Crystal & Space group & Functional & Static index of refraction (electronic only) & High-frequency dielectric constant ε$_∞$ & Real refractive index (589 nm) & Double refraction at long wavelengths & Birefringence at 589 nm & Abbe value \\
\hline
LaCdB$_5$O$_{10}$ & P2$_1$/c & r²SCAN shifted to the HSE06 gap & 1.75 & 3.07 & 1.77 & 0.031 & 0.033 & 68 \\
NaSrCeF$_6$ & P3 & r²SCAN+U shifted to the HSE06 gap & 1.49 & 2.21 & 1.49 & 0.009 & 0.010 & 110 \\
C$_{13}$H$_{19}$NO$_4$S & P2$_1$ & r²SCAN+rVV10 shifted to the HSE06 gap & 1.64 & 2.68 & 1.65 & 0.026 & 0.027 & 65 \\
K$_2$CeErSe$_4$ & P2/m & r²SCAN+rVV10 shifted to the HSE06 gap & 2.10 & 4.40 & 2.17 & 0.105 & 0.125 & 21 \\